DFT results

## V_O filled by one H in amorphous In-Al-O, In:Al = 2:1
DD-PBE0 results
remark: a learned potential made the glass; not checked against measurements; in r2SCAN it would probably ionise first at some sites
standard deviation over sites of the lowest single-hop barrier (charge +1, H moves among the metals): 0.39 eV

## gallium nitride (GaN), Zn incorporated on the Ga sublattice complexed with Mn incorporated on the Ga sublattice (Zn_Ga–Mn_Ga), charge 0, spin 3/2, about Cs symmetry, nucleus: Ga with 4 N at 1.93 to 1.97 Å, 3.17 Å from the atom with the most spin, mean of 2 alike
DFT-HSE06 results
remark: the isotropic part lacks core polarization
principal ⁶⁹Ga hyperfine value (smallest in size): 29.2 MHz
principal ⁶⁹Ga hyperfine value (middle in size): 29.3 MHz
principal ⁶⁹Ga hyperfine value (largest in size): 34.6 MHz

## wurtzite AlN (space group P63mc), B on Al's site next to Be on Al's site, in its lowest form at each charge
DD-r2SCAN results
remark: not checked against measurements
relaxation volume (charge -1, Fermi level at the valence band top): -13.5 Å³
relaxation volume (charge -1, Fermi level at the conduction band bottom): -20.5 Å³
slope of the formation energy with tensile biaxial strain in the (001) plane (charge -1, Fermi level at the valence band top): 170 meV/%
slope of the formation energy with tensile strain under uniaxial stress along [100] (charge -1, Fermi level at the valence band top, minimum over orientations): 52 meV/%
slope of the formation energy with tensile strain under uniaxial stress along [100] (charge -1, Fermi level at the valence band top, maximum over orientations): 70 meV/%

## aminated monoclinic HfO₂(001) with 3.8 bridging NH₂ and 3.8 bridging OH per square nanometre, band of the scissor of NH2 bonded to two Hf (one mode per cell) at the reacting site before the step N-H* + SiMe3(NMe2) → N-SiMe3* + HNMe2, 1.1 nm² supercell
DFT-PBEsol results
remark: not checked against measurements
infrared intensity (per cell, field normal to the surface): 24 km/mol